First-principles data

formula  space group  case  theory  remark  result  experiment
RbKMg2F6  Fm-3m, cubic  -  PBE  -  bulk modulus 66 GPa  -
AuGaSTe  R3m, rhombohedral  -  revTPSS  -  density of states within about 0.2 eV of the Fermi level 0.123 states/eV per atom  -
MgZnO2  P3m1, trigonal  +0.8% [0001] uniaxial strain  PBE+D3  -  computed band gap 1.70 eV  Mg0.5Zn0.5O (alloy): band gap 4.5 eV (film, metastable solid solution)
In2AsP  P-4m2  +2.4% biaxial strain in the (001) plane, other dimensions held  GFN1-xTB (tight binding)  -  lowest optical phonon at the zone centre (negative if imaginary) 47.34 cm⁻¹  -
Li6O2ClBr  P4/mmm, tetragonal  under biaxial strain of +1% in the (001) plane  LDA  -  volume 11.3 Å³/atom  -
Pb2ZrSnO6  P4/mmm, tetragonal  -  PBEsol  -  density 8.614 g/cm³; mean distance to the nearest neighbour 2.211 Å; lattice constant a 4.124 Å; lattice constant c 8.163 Å; mean distance from the Pb site to its 12 nearest neighbours 2.906 Å  -
Si3C2Ge  Imm2, orthorhombic  -  PBEsol  -  volume 13.1 Å³/atom  -
InAlP2  P-4m2  +2% uniaxial strain along [001], other dimensions held  PBEsol  -  energy relative to the unstrained cell 2.777 meV/atom; uniaxial stress, positive in tension 2.125 GPa  -
CoNiGeSi  P21  +1.6% biaxial strain in the (001) plane  WC  -  density of states within about 0.2 eV of the Fermi level 0.480 states/eV per atom; energy relative to the unstrained cell 4.961 meV/atom; mean in-plane stress, positive in tension 3.994 GPa  -
BaWSb2  I4/mmm, tetragonal  -  PBEsol  -  volume 27.6 Å³/atom  -
CaI2  -  two-dimensional (2D) nanosheet, at the lattice parameters of PbI2  rSCAN  -  electron affinity 2.69 eV  -
HgCl  I4/mmm, tetragonal  at the lattice parameters of HgBr  LDA  -  computed smallest direct gap 2.812 eV  -
GaSbSe2Te  -  sheet, +3% biaxial strain in its plane  HSE06@PBE  doubtful  electron affinity 5.22 eV  -
Sn2SSe3  P3m1, trigonal  -  r2SCAN+rVV10  -  density of states within about 0.2 eV of the Fermi level 0.331 states/eV per atom  -
Ga5AlPAs5  P3m1, trigonal  +0.5% [1-100] uniaxial strain  PBE  -  lattice constant a 4.034 Å; lattice constant c 19.87 Å; density 4.646 g/cm³; mean distance to the nearest neighbour 2.459 Å; shortest distance from As to its first shell of neighbours 2.469 Å; longest distance from As to its first shell of neighbours 2.500 Å  -
33R-SiC  R3m  -  WC  -  energy of formation -0.26 eV/atom  SiC (phase not stated): formation enthalpy -65.3 kJ/mol (298 K)